formula  space group  system  method  density of states within about 0.4 eV of the Fermi level [states/eV per atom]
TaNbC2  R-3m  -  rSCAN  0.324
In4Sn3Pb  I-42m, tetragonal  As_{Pb} defect, 1 in 4  DFT-PBEsol  0.517